AlCl3* on rutile TiO2(110) chlorinated with 2.6 on-top and 2.6 bridging Cl per nm² (adsorbed as the whole molecule, 0.87 per square nanometre) was studied in RPA+rSE@PBEsol//r2SCAN+rVV10 (remark: not checked against measurements; depends on the slab's thickness; counts from the monomer, though the vapour can be largely dimers), where its adsorption energy (negative if bound) equals -2.16 eV.
Within r2SCAN+rVV10, benzaldehyde adsorbed on Ru(0001), with a full layer of H in fcc hollows (coverage 0.99 per nm², intact) (remark: not checked against measurements) is found to have an adsorption energy (negative if bound) of -0.71 eV.
HNMe2 adsorbed on Si(100)-(2×1), with one H on each dimer atom (adsorbed as the whole molecule, 0.85 per square nanometre) was studied in rev-vdW-DF2//r2SCAN+rVV10 (remark: not checked against measurements), where its adsorption energy (negative if bound) equals -0.30 eV.
Within ωB97M-V//r2SCAN+rVV10, Ga(acac)3 adsorbed on α-cristobalite SiO2(101) with 4.9 single silanols per nm² (adsorbed as the whole molecule, 0.61 per square nanometre) (remark: the same calculation in r2SCAN+rVV10 missed its lab check) is found to have an adsorption energy (negative if bound) of -1.47 eV.
NMe3 adsorbed on bare α-Al2O3(0001) (coverage 0.73 per nm², intact) was studied in HSE06-D3//r2SCAN+rVV10, where its adsorption energy (negative if bound) equals -2.36 eV.
Within optB88-vdW//rev-vdW-DF2, SiH2I2 adsorbed on Mo(111) (remark: the same calculation in rev-vdW-DF2 missed its lab check; some starts fell apart, so it may be short-lived) is found to have an adsorption energy E_ads (negative = bound) of -1.34 eV and a ΔE_f (vs. HI(g), SiH4(g), H2(g)) of -2.70 eV.
CH3CH2CH2N(CH3)CH3 adspecies on the Al termination of CuAl2(001) (theta phase) was studied in optB88-vdW//rev-vdW-DF2 (remark: the same calculation in rev-vdW-DF2 missed its lab check), where its adsorption energy E_ads (negative = bound) equals -1.14 eV and its ΔE_f (vs. CH4(g), NH3(g), H2(g)) equals 2.69 eV.
ZrCp(NMe2)3 adsorbed on hydroxylated monoclinic ZrO2(-111), with 4.5 bridging OH per nm² (coverage 0.75 per nm², intact) was studied in r2SCAN+rVV10 (remark: not checked against measurements), where its adsorption energy (negative if bound) equals -1.62 eV.
NO adsorbed on a bare TiSi2 (C54) (001) slab (adsorbed as the whole molecule, 0.64 per square nanometre) was studied in r2SCAN+rVV10 (remark: not checked against measurements; the thin slab distorts; the surface is metastable, as it has a lower form; at best metastable, as a reacted form is lower in r2SCAN+rVV10), where its adsorption energy (negative if bound) equals -3.78 eV.
ScCl3(ads) on (Al,Sc)-terminated Al3Sc(111) (Sc precoverage = 10.3 atoms/nm²) (cell cross-section 1.16 nm^2) was studied in optB88-vdW//rev-vdW-DF2 (remark: the same calculation in rev-vdW-DF2 missed its lab check on clean surfaces; it may split as it lands), where its adsorption energy E_ads (negative = bound) equals -4.41 eV and its change in adsorption energy relative to the clean surface (positive = weaker binding) equals -1.35 eV.
H2O2 adsorbed on OH-terminated amorphous InGaZnO4 (6.9 OH nm⁻²) (adsorbed as the whole molecule, 0.86 per square nanometre) was studied in r2SCAN+rVV10 (remark: not checked against measurements; one small patch, and a learned potential made the glass; the surface is metastable, as it has a lower form), where its adsorption energy (negative if bound) equals -1.34 eV.
Within RPBE//rev-vdW-DF2, the HCHO–ScSi(010) adsorption system (scandium/silicon surface termination, Miller indices in the c < a < b setting) (remark: the same calculation in rev-vdW-DF2 missed its lab check) is found to have an adsorption energy E_ads (negative = bound) of -1.61 eV and a ΔE_f (vs. CH4(g), H2O(g), H2(g)) of 0.76 eV.
BCl3 adsorbed on amorphous Si3N4 with 4.3 NH2 and 4.3 NH per nm² (coverage 0.86 per nm², intact) was studied in r2SCAN+rVV10 (remark: not checked against measurements; one small patch, and a learned potential made the glass; the surface is metastable, as it has a lower form), where its adsorption energy (negative if bound) equals -1.78 eV.
EtI adsorbed on TiN(111), with a full layer of NH in the places of the next N (adsorbed as the whole molecule, 1.08 per square nanometre) was studied in r2SCAN+rVV10 in VASP (remark: not checked against measurements; an idealized termination), where its adsorption energy (negative if bound) equals -0.44 eV.
Within HSE06-D3//r2SCAN+rVV10, CHF3 adsorbed on OH-terminated amorphous HfO2 (6.7 OH nm⁻²) (adsorbed as the whole molecule, 0.84 per square nanometre) (remark: not checked against measurements; one small patch, and a learned potential made the glass) is found to have an adsorption energy (negative if bound) of -0.56 eV.
Within rev-vdW-DF2, MoOCl2 adsorbed on Si-terminated hexagonal MoSi2(10-11) (remark: this method missed its lab check) is found to have an adsorption energy E_ads (negative = bound) of -4.34 eV and a formation energy relative to Mo(s), HCl(g), H2O(g) and H2(g) of -3.26 eV.